Computed values

gas-phase reaction Si(CH3)3(NH2) + NH3 → Si(CH3)2(NH2)2 + CH4 | ωB97X-D3(BJ) | length of the reacting Si–C bond in the first reactant: 1.88 angstrom | Mayer bond order of the first reactant's reacting silicon–carbon bond: 1.11 | Si Hirshfeld charge (first reactant): 0.41 e | r(H-N) for the reacting bond of reactant 2: 1.01 angstrom | Mayer bond index for the H-N bond that reacts in the second reactant: 1.00
atomic Cl adsorbed on Si-terminated NbSi2(10-12) precovered with 5.2 Cl per nm², 1.53 nm² cell | optB88-vdW//rev-vdW-DF2 (remark: the same calculation in rev-vdW-DF2 missed its lab check on clean surfaces) | adsorbate binding energy (negative = attractive): -3.48 eV | weakening of adsorption relative to the clean surface (positive if weaker): 0.19 eV
amorphous indium-gallium oxide (1:5 In:Ga), Ga atom (bonded to 4 O at 1.82 to 1.89 Å), pristine, quenched model 3 | LAK on r2SCAN geometries (remark: such values missed their lab check; a learned potential made the glass) | quadrupole interaction constant C_Q of the ⁷¹Ga nucleus: -18.4 MHz
grain-boundary diffusion of O in the bcc W Σ13 (431)[-111] symmetric tilt boundary | r2SCAN (remark: this method missed its lab check) | energy of substitutional O relative to the lowest-energy O configuration there: 0.99 eV | interstitial oxygen energy relative to the most stable oxygen state there: 0.00 eV
bare monoclinic HfO2(-111), Mo atom (bonded to O and 4 Cl, and to O of the surface) of intact adsorbed MoOCl4, coverage 0.76 per nm² | r2SCAN ΔSCF on r2SCAN+rVV10 geometries (remark: its lab check passed, but had no case like this; its calibration, in a metal, may not carry over; less sure, as electrons probably drifted into a level that the hole pulls down; functionals disagree widely; less sure for a transition metal in a compound) | binding energy E_b of the molybdenum 3d5/2 level with respect to the vacuum level of the surface without adsorbates (calibrated to one measured line): 237.92 eV
amorphous indium-zinc oxide (1:1 In:Zn), O atom (bonded to 2 In and 2 Zn at 1.88 to 2.26 Å), pristine, quenched model 7 | r2SCAN with semicore states (remark: such values missed their lab check; a learned potential made the glass) | ¹⁷O quadrupole coupling constant (C_Q): 2.27 MHz
reaction Al(CH3)2Cl* → Al(CH3)2* + Cl* on Al-terminated Al3Ti(110) precovered with 10.0 Cl per nm², surface cell area 1.4 nm² | optB88-vdW//rev-vdW-DF2 (remark: the same calculation in rev-vdW-DF2 missed its lab check on clean surfaces' barriers; the surface itself rearranges; counts from the reactant's rearranged layer; may include a further rebuilding of the surface) | transition-state energy referenced to the vapor-phase reactant: 2.54 eV
bare wurtzite ZnO(10-10), surface Zn atom (bonded to 3 O, and to C of the adsorbate; 0.3 Å above the adsorbate-free surface's top heavy atom; one of 2 alike) beside the adsorbed product of the step AlMe2* → AlMe* + Me* (earlier: AlMe3 monomer dissociates at its bond to Me), coverage 0.75 per nm² | r2SCAN+rVV10 (remark: the product may have lower forms) | shortest Zn–O bond: 2.05 angstrom | longest Zn-O bond distance: 2.18 angstrom | interatomic distance of the Zn-C bond (substrate to adsorbate): 1.95 angstrom
HfZrO4 (HZO) in Pc, no. 7, defect pair of a F substitutional on O and a Ta substitutional on Hf (F_O–Ta_Hf), polar orthorhombic phase, Hf and Zr in alternate (001) planes, charge -1, spin 1/2, on the O site with 2 Hf and 2 Zr at a mean 2.19 Å, about C1 symmetry, nucleus: F with 2 Zr at 2.16 to 2.33 Å, 1 Hf at 2.21 Å and 1 O at 2.47 Å, part of the defect, 3.08 Å from the atom with the most spin | r2SCAN on HSE06 geometries (remark: this charge is never the stable one) | net unpaired spin inside the atomic Voronoi polyhedron: 0.004 electrons
single Zr atom on unsupported 1H-phase MoSe2 monolayer with a pore left by removing one Mo and its full shell of six Se | RPBE on r2SCAN+rVV10 geometries (remark: not checked against measurements; the empty opening is metastable; a trap on the path costs more to leave; leaving the opening costs more) | cross-layer diffusion barrier starting at the landing site: 0.00 eV
an extra Ta atom in amorphous SiO2, charge 0, mean over cells' lowest sites | r2SCAN (remark: this method missed its lab check; a learned potential made the glass) | distance from Ta to its nearest neighbor: 1.89 angstrom
the transition state of the gas-phase protolysis SiH2I2 + CH3CH(CH3)OH → SiH2IOCH(CH3)2 + HI, singlet path | ωB97X-D3(BJ) | r(Si–I) for the bond being broken: 2.93 angstrom | breaking-bond Si-I MBO: 0.53 | r(H–O) for the bond being broken: 1.02 angstrom | breaking-bond H-O MBO: 0.73 | r_Si–O (forming bond): 1.78 angstrom | Mayer bond order of the forming Si-O bond: 0.77
amorphous gallium-zinc oxide (1:2 Ga:Zn), 16 O atoms (those within 4 Å of the defect) at an O vacancy holding two H (charge 0; as two H on metals; the missing O was bonded to 1 Ga and 3 Zn; nearest metals Ga at 1.8 Å, Zn at 2.1 Å, Zn at 2.2 Å, Zn at 3.1 Å and Zn at 3.2 Å) | r2SCAN (remark: not checked against measurements; a learned potential made the glass; includes a lasting rearrangement of the glass) | mean O 1s binding energy shift in the initial-state approximation, relative to the same atoms without the defect: 0.13 eV
first intermediate in silicon nitride wet etching, modeled as aqueous Si-N hydrolysis of the Si(NH2)(OH)2-NHSiH3 cluster with assistance from NH3, 3 further explicit waters, etchant at 1 mol/L, associative path; at this point: adduct | ωB97M-V/SMD//B3LYP-D4 | Si-N WBO (bond to leaving group): 0.73 | intrinsic atomic orbital (IAO) charge on the Si center: 1.78 e | IAO partial charge of the leaving nitrogen atom: -1.18 e
perovskite-type BaTiO3 in which sodium replaces 4 of the barium atoms and tantalum replaces 4 of the titanium atoms in 8 formula units, single SQS cell, no applied stress, Cc space group | PBEsol (remark: not checked against measurements) | computed band gap E_g: 2.01 eV
Ce:Hf0.5Zr0.5O2 in the antipolar Pbca phase, 12.5 cation% Ce, Hf14Zr14Ce4O64 SQS supercell, one configuration, matched to the polar phase's (111) plane at -2% biaxial strain, own lowest-energy orientation | LDA (remark: not checked against measurements) | computed band gap E_g (counting any defect levels): 2.27 eV